{"compound": "Rh2VSb", "space_group": "I4/mmm", "method": "DFT (PBE)", "calculated density [g/cm^3]": 10.16, "cohesive energy Ec [eV atom⁻¹]": 5.24, "electronic density of states at the Fermi level N(EF) [per eV per atom]": 0.63}